DFT results

Within r2SCAN+rVV10 with HSE06 band edges, a bilayer with In2Se3-oct on top of GeSe (remark: unreliable, as it has next to no gap; this method failed a lab check: barrier for holes) is found to have a valence band discontinuity ΔE$_{v}$ (positive if higher in GeSe) of 1.247 eV.

PtSeTe on In2Se3-oct was studied in r2SCAN+rVV10 with HSE06 band edges (remark: unreliable, as it has next to no gap; this method failed a lab check: barrier for holes), where its valence band discontinuity ΔE$_{v}$ (positive if higher in In$_{2}$Se$_{3}$-oct) equals -1.683 eV.

Within r2SCAN+rVV10 with HSE06 band edges, a bilayer with GaSe on top of Sb$_{2}$Te$_{3}$ (remark: this method failed a lab check: barrier for holes) is found to have a valence band discontinuity ΔE$_{v}$ (positive if higher in Sb$_{2}$Te$_{3}$) of 1.183 eV.

a bilayer with HfS$_{3}$ on top of GeS was studied in r2SCAN+rVV10 with HSE06 band edges (remark: this method failed a lab check: barrier for holes), where its valence band discontinuity ΔE$_{v}$ (positive if higher in GeS) equals 1.062 eV.

Within r2SCAN+rVV10 with HSE06 band edges, a bilayer with In2Se3-oct on top of GeBi$_{2}$Te$_{4}$ (remark: unreliable, as it has next to no gap; this method failed a lab check: barrier for holes) is found to have a valence band discontinuity ΔE$_{v}$ (positive if higher in GeBi$_{2}$Te$_{4}$) of 1.398 eV.

Within r2SCAN+rVV10 with HSE06 band edges, a bilayer with PtTeS on top of MoS$_{2}$ (remark: this method failed a lab check: barrier for holes) is found to have a valence band discontinuity ΔE$_{v}$ (positive if higher in MoS$_{2}$) of 0.224 eV.

Within r2SCAN+rVV10 with HSE06 band edges, WSTe on phosphorene (remark: this method failed a lab check: barrier for holes) is found to have a valence band discontinuity ΔE$_{v}$ (positive if higher in phosphorene) of -0.689 eV.

Within r2SCAN+rVV10 with HSE06 band edges, a bilayer with GaS on top of ZrNI (remark: this method failed a lab check: barrier for holes) is found to have a valence band discontinuity ΔE$_{v}$ (positive if higher in ZrNI) of 1.445 eV.

a bilayer with Mo$_{0.25}$W$_{0.75}$S$_{2}$ on top of WTeS was studied in r2SCAN+rVV10 with HSE06 band edges (remark: this method failed a lab check: barrier for holes), where its valence band discontinuity ΔE$_{v}$ (positive if higher in WTeS) equals -0.049 eV.

a bilayer with SnSe$_{2}$ on top of antimonene was studied in r2SCAN+rVV10 with HSE06 band edges (remark: unreliable, as it has next to no gap; this method failed a lab check: barrier for holes), where its valence band discontinuity ΔE$_{v}$ (positive if higher in antimonene) equals 1.108 eV.

a bilayer with ZrSe$_{2}$ on top of PdSe$_{2}$ was studied in r2SCAN+rVV10 with HSE06 band edges (remark: this method failed a lab check: barrier for holes), where its valence band discontinuity ΔE$_{v}$ (positive if higher in PdSe$_{2}$) equals -0.035 eV.

a bilayer with InSe on top of MoO$_{3}$ was studied in r2SCAN+rVV10 with HSE06 band edges (remark: unreliable, as it has next to no gap; this method failed a lab check: barrier for holes), where its valence band discontinuity ΔE$_{v}$ (positive if higher in MoO$_{3}$) equals -2.327 eV.

a bilayer with SbI$_{3}$ on top of ZrS$_{2}$ was studied in r2SCAN+rVV10 with HSE06 band edges (remark: this method failed a lab check: barrier for holes), where its valence band discontinuity ΔE$_{v}$ (positive if higher in ZrS$_{2}$) equals -0.513 eV.

Within r2SCAN+rVV10 with HSE06 band edges, a bilayer with SnSe$_{2}$ on top of MoSe$_{2}$ (remark: this method failed a lab check: barrier for holes) is found to have a valence band discontinuity ΔE$_{v}$ (positive if higher in MoSe$_{2}$) of 0.866 eV.

Within r2SCAN+rVV10 with HSE06 band edges, a bilayer with InSe on top of WS$_{2}$ (remark: this method failed a lab check: barrier for holes) is found to have a valence band discontinuity ΔE$_{v}$ (positive if higher in WS$_{2}$) of 0.580 eV.

Mo0.75W0.25S2 on MoS2 was studied in r2SCAN+rVV10 with HSE06 band edges (remark: this method failed a lab check: barrier for holes), where its valence band discontinuity ΔE$_{v}$ (positive if higher in MoS$_{2}$) equals -0.092 eV.